According to HLE17, hafnon (hafnium orthosilicate) (pressurized to 5 GPa) has a calculated energy band gap of 5.74 eV. Experimentally, HfSiO4 (amorphous) at ambient pressure has a band gap of 6.0 eV.